{"compound": "Al7P2As5", "space_group": "Cm", "system": "neutral Va_Al (site 5 of 7), 42-atom simulation cell, with respect to the elemental phases", "method": "r2SCAN+D3(BJ)", "remark": "doubtful: it includes the strain energy of another functional's geometry", "formation enthalpy [eV]": 5.29}
{"compound": "Ni5SiSe2", "space_group": "I4/mmm", "method": "PBEsol+DMFT", "largest long-lived d-shell local moment in the paramagnetic state [μB]": 0.087, "maximum instantaneous local moment of a d shell [μB]": 1.022, "m*/m_band": 1.329}
{"compound": "Ba6IrO2 (010)", "space_group": "C2/m", "system": "8.7 Å slab", "method": "SOGGA", "N(E) within ~0.2 eV of E_F [states/eV per atom]": 0.631}
{"compound": "Hf2SnGeO8", "space_group": "Pm", "system": "Cl_O (site 5 of 8), 1 out of 16", "method": "HLE17", "calculated widest gap in the density of states around E_F [eV]": 1.798, "calculated electronic gap between occupied and empty levels [eV]": 0.000}
{"compound": "Pd2AgSn4", "space_group": "R-3m", "method": "vdW-DF-cx", "N(E) within ~0.4 eV of E_F [states/eV per atom]": 0.385}
{"compound": "Mo3SnS6Se2", "space_group": "P3m1", "system": "Al substituting for Sn, 1 in 4", "method": "r2SCAN+rVV10", "ΔE_sub [eV]": -2.05}
{"compound": "L10 VPt (101)", "system": "19.8 Å slab", "method": "DFT (r2SCAN)", "mean nearest-neighbour distance [Å]": 2.652, "vertical distance between the film's topmost and bottommost nuclei [Å]": 17.62, "minimum distance between any two atoms [Å]": 2.608}
{"compound": "In4NPAs2", "space_group": "Pm", "system": "Sb_P, 1 out of 4", "method": "DFT (r2SCAN)", "ΔE_sub [eV]": 0.92}
{"compound": "CsTiO6I (11-20)", "space_group": "P312", "system": "10.4 Å slab", "method": "HISS+SOC", "conduction band minimum below the vacuum level [eV]": 4.51}
{"compound": "Janus SnSSe", "method": "r2SCAN+D3(BJ)", "electron effective mass m* [m_e]": 0.38}
{"compound": "CmSe2", "space_group": "P4/nmm", "method": "DFT (PBEsol)", "N(E) within ~0.4 eV of E_F [states/eV per atom]": 0.238, "largest atomic spin magnetic moment [μB]": 6.649}
{"compound": "beta-SeO2", "space_group": "Pmc21", "system": "Nb substituting for Se (site 1 of 2), 1 in 8", "method": "B3PW91", "calculated widest gap in the density of states around E_F [eV]": 2.826, "calculated electronic gap between occupied and empty levels [eV]": 2.358, "net spin magnetization integrated over the cell [μB]": 1, "largest atomic spin magnetic moment [μB]": 0.776}
{"compound": "BaCa3Pd", "space_group": "P63/mmc", "method": "PET-MAD-S 1.6 (machine-learned potential)", "volume [Å3/atom]": 39.8}
{"compound": "La3Ni7Cu2", "space_group": "C2/m", "method": "SevenNet-0 (machine-learned potential)", "remark": "without LO-TO splitting", "top zone-centre optical mode [cm^-1]": 239}
{"compound": "ZrMoGe", "space_group": "Pnma", "method": "PBEsol+DMFT", "largest long-lived d-shell local moment in the paramagnetic state [μB]": 0.048, "maximum instantaneous local moment of a d shell [μB]": 1.738, "m*/m_band": 1.062}
{"compound": "WTiIr2O8", "space_group": "Cmm2", "system": "neutral Va_Ir (site 2 of 2), supercell size: 24 atoms", "method": "DFT (PBEsol)", "N(E) within ~0.4 eV of E_F [states/eV per atom]": 0.396}